1. LiPd2Pt in P4/mmm, #123: PBEsol lowest optical phonon at the zone centre (negative if imaginary) 131.4 cm⁻¹, resistivity from phonons at 300 K (in the basal plane) 11.78 μΩ cm, resistivity from phonons at 300 K (along c) 8.887 μΩ cm, electron-phonon coupling constant λ 0.335, electrons' mean free path at 300 K 10.49 nm
2. HfNb4 in C2/m, #12: HSEsol lowest optical phonon at the zone centre (negative if imaginary) 20.24 cm⁻¹
3. Au3AsTe4 in I-42m, +0.75% biaxial strain in the (001) plane: r2SCAN lowest optical phonon at the zone centre (negative if imaginary) 23.27 cm⁻¹
4. Ag2LiPdZr8 in I4/mmm, #139, applied [100]–[001] shear of +4.5%: PBEsol lowest optical phonon at the zone centre (negative if imaginary) 33.63 cm⁻¹